DFT results

Ho₂Ni₁₂As₇(202̄1) slab (#174), no spin by r2SCAN => surface energy 1.30 J/m2